Computed values

Within r2SCAN+rVV10, the ligand transfer F* + SiCl4 → Cl* + SiFCl3, which hands Cl to a top Zr atom (originally bonded to 5 F and 3 O; already with 2 Cl in place of as many F) on fluorinated monoclinic ZrO2(-111), with 18.0 F per nm² (1.33 nm² cell) (remark: this method missed its lab check on barriers; a higher saddle may lie on the way; a lower path may exist; the saddle may be that of another motion; the starting surface has a lower form; the surface is metastable, as it has a lower form) is found to have a reaction barrier with respect to the adsorbed reactant of 1.72 eV, an apparent activation barrier relative to the separated reactants of 1.24 eV, a reverse barrier from the adsorbed products of 1.35 eV and an overall barrier including desorption (largest rise from any state to a later one) of 1.72 eV.

Within DFT (PBEsol), silicon diffusing along a symmetric Σ3 (112)[11̄0] tilt boundary in FCC aluminum (remark: the same calculation in r2SCAN missed its lab check) is found to have an E(substitutional Si) − E(most stable Si state there) of 0.00 eV, an energy of the Si_Al–v_Al pair above the most favourable Si configuration there of 0.49 eV and an energy penalty for Si as an interstitial or interstitialcy relative to its most stable state there of 0.37 eV.

Within HSE06 hybrid DFT, Nb on B's site in zinc-blende BP (F-43m) is found to have a maximum stable charge state, q_max of 2 e and a lowest thermodynamically stable charge state of 0.00 e.

Within r2SCAN meta-GGA, an O atom (bonded to 3 In; 2.72 Å from the defect) at an O vacancy (charge 0; the missing O was bonded to 3 In and 1 Zn; nearest metals In at 2.1 Å, Zn at 2.1 Å, In at 2.1 Å, In at 2.4 Å and In at 3.8 Å) in a-In-Zn-O (cation ratio In:Zn = 5:1) (remark: such values missed their lab check; a learned potential made the glass; it may ionize in a larger cell; the sign means little, as η is near 1) is found to have a C_Q (e²qQ/h) of ¹⁷O of 1.51 MHz and a quadrupolar asymmetry of 1.

HfO₂:La (Pca2₁, La on 6.25% of cation sites, 1.56% of O sites vacant for charge balance), dopants filling adjacent (010) cation planes in turn (at zero stress, Hf₃₀La₂O₆₃ supercell without domain walls, tensor axes: 1 long axis, 3 along P (P = 0 in fluorite)) was studied in r2SCAN+rVV10 (remark: not checked against measurements), where its elastic modulus C11 equals 362 GPa, its elastic modulus C22 equals 384 GPa, its elastic modulus C33 equals 374 GPa, its elastic modulus C23 equals 129 GPa, its elastic modulus C13 equals 104 GPa and its elastic modulus C12 equals 142 GPa.

F on O's site next to Zr on Hf's site in monoclinic HfO2 (P21/c) (charge 0, spin 1/2, on the O site with 3 Hf at a mean 2.08 Å, about C1 symmetry, nucleus: F with 2 Hf at 2.10 to 2.25 Å and 1 Zr at 2.22 Å, part of the defect, 2.22 Å from the atom with the most spin) was studied in PBEsol on HSE06 geometries, where its Voronoi spin population of the atom equals 0.045 electrons.

the gas-phase reaction Zr(NH2)(OMe)3 → Zr(NH2)(OMe)2 + OMe was studied in a collision-limit estimate on ωB97M-V//PBE0-D3(BJ) (remark: not checked against measurements), where its log10 of an upper bound on the high-pressure rate constant in s⁻¹ at 200 °C equals -32.7, its log10 of an upper bound on the high-pressure rate constant in s⁻¹ at 300 °C equals -23.7 and its log10 of an upper bound on the high-pressure rate constant in s⁻¹ at 400 °C equals -17.4.

A Ga atom (bonded to 4 O at 1.83 to 1.87 Å) (the highest in coupling of 3 such) in amorphous Ga-Zn oxide (Ga:Zn = 5:1) (defect-free, quenched sample 7) was studied in HSE06 on r2SCAN geometries (remark: such values missed their lab check; a learned potential made the glass), where its NQCC C_Q for Ga-71 equals 7.0 MHz.

The recoil ejection of Cl from the surface of initially bare Cu(110), then modified (added Cl: 11.2 per nm²) (kick along the outward normal to the Cl atom, which has 2 Cl-Cu bonds to the surface and is outermost, 0.72 nm² cell at 0 K, one trajectory after a recoil of 4.817 eV) was studied in r2SCAN molecular dynamics, where its restoring force on the chlorine atom at t = 10.17 fs equals 1.58 eV/Å, its restoring force on the chlorine atom at t = 21.81 fs equals 1.79 eV/Å, its restoring force on the chlorine atom at t = 34.98 fs equals 1.45 eV/Å, its restoring force on the chlorine atom at t = 49.89 fs equals 1.11 eV/Å, its restoring force on the chlorine atom at t = 66.52 fs equals 0.73 eV/Å and its restoring force on the chlorine atom at t = 84.66 fs equals 0.24 eV/Å.

An N atom (in a molecule with no bond to the surface; bonded to 2 C and Si; accepting an H bond from N; one of 3 alike) of intact adsorbed SiH(NMe2)3 on β-Si₃N₄ (0001) with surface densities of 6.0 nm⁻² for NH₂ and 6.0 nm⁻² for NH (adsorbate coverage of 0.67 per nm²) was studied in r2SCAN+rVV10, where its internuclear distance of the nitrogen-carbon bond equals 1.45 Å, its internuclear distance of the nitrogen-silicon bond equals 1.72 Å, its H···A distance as acceptor A in N–H···A equals 2.27 Å and its height above the topmost non-hydrogen atom of the adsorbate-free surface equals 3.0 Å.

A Ga atom (bonded to 5 O at 1.84 to 1.92 Å) in a-In-Ga-O (cation ratio In:Ga = 1:5) (pristine structure from quench run 7) was studied in r2SCAN meta-GGA (remark: such values missed their lab check; a learned potential made the glass), where its NQCC C_Q for Ga-71 equals 16.7 MHz and its quadrupolar asymmetry equals 0.20.

A Zn atom (bonded to 4 O at 1.95 to 2.00 Å) in amorphous In-Ga-Zn oxide (In:Ga:Zn = 2:1:2) (defect-free, quenched sample 7) was studied in r2SCAN meta-GGA (remark: such values missed their lab check; a learned potential made the glass; the sign means little, as η is near 1), where its nuclear quadrupole coupling constant C_Q of ⁶⁷Zn equals 12.5 MHz and its quadrupolar asymmetry equals 0.91.

Within HSE06 hybrid DFT, B on Al's site next to B on Al's site in wurtzite AlN (P63mc) (charge -1, spin 1/2, about C1 symmetry, nucleus: N with 1 B at 1.58 Å and 3 Al at 1.91 to 1.92 Å, 1.58 Å from the atom with the most spin) (remark: this charge is never the stable one) is found to have a p contribution to the site's PAW-sphere spin magnetisation of 0.013 electrons.

Within RPBE//rev-vdW-DF2, H₂ on Br-precovered Mo(321) (7.2 Br/nm²) (surface cell area 1.11 nm²) (remark: the same calculation in rev-vdW-DF2 missed its lab check on clean surfaces; it may split as it lands) is found to have a coverage-induced change in adsorption energy from the clean surface (positive if weaker) of 0.33 eV.

Within RPBE, C replacing Si at the coincidence-site interface joining the (001) face of B20 CoSi to the Ta-terminated (0001) face of WC-structured TaN (area per solute 1.54 nm², supercell with 8:21 surface cells, rotation angle 0°, in-plane strains in TaN of -0.5% and -1.5%) (remark: the same calculation in r2SCAN missed its lab check; an idealized interface, with no sites tried inside the TaN; the interface was relaxed in a higher electronic state; the host has moments that may be an artifact; the conductor would break within itself first) is found to have a Rice-Wang change in work of separation per solute atom, solute on the CoSi fracture surface (negative if embrittling) of 0.94 eV.

Within DD-r2SCAN, a W-on-Ga substitution (WGa) in GaAs (total spin moment of 2 μB in the +1 charge state and 1 μB in the 0 charge state) (remark: the spin is unsure) is found to have a donor level (1+/0) above E_v of 0.97 eV and a donor level (1+/0) below E_c of 0.38 eV.